[HSE06] GaB26As27 (space group I-4m2): theoretical direct gap Eg^dir = 1.14 eV, theoretical band gap including spin-orbit coupling = 1.10 eV